Calculated properties

GGA-PBEsol run on diffusion of the pair of substitutional Cu and a vacancy on Si sites along the Σ11 (113)[1-10] symmetric tilt grain boundary in fluorite NiSi2 (remark: not checked against measurements) finished: E_seg relative to the same defect in bulk NiSi2 (negative = bound) = 0.22 eV